Calculated properties

Compound; Symmetry; System; Method; Remark; Isotropic part of the ¹⁷O hyperfine tensor [MHz]; Anisotropic ¹⁷O hyperfine coupling constant b (A∥ = a + 2b) [MHz]
rutile SnO2; P42/mnm; Ga–N defect pair (Ga_Sn–N_O), charge -1, spin 1/2, about C2v symmetry, nucleus: O with 3 Sn at 2.06 to 2.08 Å, 2.97 Å from the atom with the most spin, mean of 4 alike; r2SCAN on HSE06 geometries; in a test radical the isotropic part was over 25% off the all-electron value; -2.65; -2.38